Q: What does DFT-PBEsol give for ordered NaCl₀.₆Br₀.₄ (space group C2/m, #12) (remark: doubtful)?
A: The hole mass (harmonic mean over directions) is 1.361 m_e.

Q: What does DFT (LDA) give for a (112̄0) slab of nickeline (NiAs) (space group P6₃/mmc, #194) (9.1 Å film)?
A: The calculated band gap is 0.00 eV.
In experiments on bulk NiAs (niccolite, P63/mmc), the band gap is 0 eV (metallic, no gap).

Task: estimate the PBE+D3(BJ) result for BiP6 (space group P-1).
Answer: density of states within about 0.4 eV of the Fermi level 0.400 states/eV per atom

Q: What does DFT (r2SCAN) give for a (112̄0) slab of tantalum niobium carbide TaNbC (space group P3m1, #156) (4.7 Å film)?
A: The density of states within about 0.2 eV of the Fermi level is 0.789 states/eV per atom.